Task: estimate the r2SCAN shifted to the HSE06 gap result for Cs1 F5 Pu1 in #15.
Answer: static index of refraction (electronic only) 1.40, ion-clamped dielectric constant 1.96, 589 nm refractive index 1.41, optical anisotropy Δn in the long-wavelength limit 0.043, birefringence Δn at 589 nm 0.042 and Abbe's number 60